Calculated properties

formula, system, theory, remark, intrinsic-atomic-orbital (IAO) charge of O (ground state) [e]
amorphous ZrO2 film on amorphous Al2O3, O atom (bonded to 3 Zr at 2.01 to 2.17 Å; 2.4 Å from the defect's centre; 1.5 Å into the amorphous ZrO2 from the interface) at an O vacancy (charge -1; spin moment 1 μB; 0.1 Å into the amorphous Al2O3 from the interface) in a stack, HSE06, one small model of the interface, -0.75
monoclinic HfO2(001) on amorphous SiO2, O atom (bonded to 1 Si at 1.61 Å and 2 Hf at 2.20 to 2.21 Å; 2.4 Å from the defect's centre; 0.1 Å into the amorphous SiO2 from the interface) at an O vacancy (charge 0; 0.7 Å into the monoclinic HfO2 from the interface) in a stack, HSE06, one small model of the interface, -0.85
non-crystalline HfO2 on top of a single MoS2 monolayer, O atom (bonded to 3 Hf at 1.97 to 2.23 Å; 3.8 Å from the defect's centre; 4.2 Å into the amorphous HfO2 from the interface) at an O vacancy with added F (charge +1; 1.0 Å into the amorphous HfO2 from the interface) in a stack, HSE06 on HSE06+D3(BJ) geometries, one small model of the interface, -0.74
HfO2/SiO2 on strained Si0.75Ge0.25(001) lattice-matched in plane to Si, "O atom (bonded to 1 Si at 1.62 Å and 1 Sb at 2.02 Å with an angle of 151°; bonded to the added Sb; at the Si0.75Ge0.25/SiO2 interface at the channel's upper face) at a Si dangling bond (backed by one Ge, one O and one Si) with Sb in place of the Si (charge 0; 0.3 Å into the Si0.75Ge0.25 from the Si0.75Ge0.25/SiO2 interface at the channel's upper face) in a stack", HSE06, one small model of the interface; the alloy is an ordered stand-in, -0.92